{"formula": "Ca₂WO₅", "sg": "No. 5", "case": "Cd_Ca, 1 of 8 replaced", "xc": "vdW-DF2", "remark": "doubtful: it includes the strain energy of another functional's geometry", "substitution energy [eV]": 4.94}
{"formula": "CaBi2HfO6", "sg": "R3", "case": "Sb substituting for Bi (site 2 of 2), 1 in 6", "xc": "MACE-MPA-0 (machine-learned potential)", "substitution energy [eV]": 0.11}
{"formula": "Cs2HfBrI5", "sg": "I4mm", "case": "Te substituting for Br, 1 in 4", "xc": "r²SCAN+rVV10", "remark": "doubtful: it includes the strain energy of another functional's geometry", "substitution energy [eV]": 2.98}
{"formula": "MgIrPtZn", "sg": "F-43m", "case": "Ag substituting for Pt, 1 in 8", "xc": "r²SCAN+D3(BJ)", "substitution energy [eV]": 1.25}
{"formula": "Ga₄AlP₂Sb₃", "sg": "No. 8", "case": "N_P (next to 1 Al and 3 Ga), 1 of 6 replaced", "xc": "TM", "remark": "doubtful: it includes the strain energy of another functional's geometry", "substitution energy [eV]": 1.21}
{"formula": "barium orthothiosilicate (Ba₂SiS₄)", "sg": "No. 40", "case": "Sb_Si, 1 of 4 replaced", "xc": "HSE06 hybrid DFT", "remark": "doubtful: it includes the strain energy of another functional's geometry", "substitution energy [eV]": 2.79}
{"formula": "V4N2PAs", "sg": "P-6m2", "case": "C substituting for N, 1 in 8", "xc": "DFT (PBEsol)", "substitution energy [eV]": 0.93}
{"formula": "HfZr₄C₅", "sg": "No. 12", "case": "W_Zr (site 1 of 2), 1 of 12 replaced", "xc": "DFT (PBEsol)", "remark": "doubtful", "substitution energy [eV]": 1.58}
{"formula": "Sc₃NiGa₃Ge₂", "sg": "No. 157", "case": "Si_Ge, 1 of 6 replaced", "xc": "PET-OMat-S (machine-learned potential)", "substitution energy [eV]": 0.05}
{"formula": "Hf₄GeSi", "sg": "No. 124", "case": "Ti_Hf, 1 of 16 replaced", "xc": "DFT (PBEsol)", "substitution energy [eV]": 0.27}
{"formula": "baddeleyite-type TaNO", "case": "Y_Ta, 1 of 8 replaced", "xc": "SevenNet-l3i5 (machine-learned potential)", "substitution energy [eV]": 0.48}
{"formula": "zinc monoxide (ZnO)", "sg": "No. 156", "case": "Ga_Zn (site 6 of 6), 1 of 18 replaced", "xc": "HSE06 hybrid DFT", "remark": "doubtful: it includes the strain energy of another functional's geometry", "substitution energy [eV]": 0.13}